{"compound": "amorphous InGaZnO4", "system": "In atom (neighbours O at 2.06, 2.12, 2.15, 2.19 and 2.38 Å; nearest metal Ga at 3.06 Å; 5.17 Å from the defect) at an O vacancy (charge +1; the missing O was bonded to 2 In, 1 Ga and 1 Zn; nearest metals In at 2.1 Å, In at 2.2 Å, Ga at 2.4 Å, Zn at 2.5 Å and In at 3.2 Å)", "method": "r²SCAN", "remark": "not checked against measurements; a learned potential made the glass; this method's Ga and In couplings were 30 to 70% too small in two measured radicals; the isotropic part lacks core polarization; this form is never the stable one in HSE06", "isotropic hyperfine constant A_iso of ¹¹⁵In [MHz]": 63.5, "principal value of A(¹¹⁵In) with the smallest magnitude [MHz]": 62.0, "principal ¹¹⁵In hyperfine coupling constant of intermediate magnitude [MHz]": 62.2, "largest-magnitude principal value of the ¹¹⁵In hyperfine tensor [MHz]": 66.4}